Computed values

amorphous InZnO_x (In/Zn = 1/3), O atom (bonded to 2 In and 2 Zn; 2.10 Å from the defect) at an O vacancy holding two H (charge 0; as two H on metals; the missing O was bonded to 3 In and 1 Zn; nearest metals In at 1.7 Å, Zn at 2.3 Å, In at 2.4 Å, In at 2.7 Å and In at 3.6 Å) by LAK on r2SCAN geometries (remark: such values missed their lab check; a learned potential made the glass; the sign means little, as η is near 1) => NQCC C_Q for ¹⁷O -2.35 MHz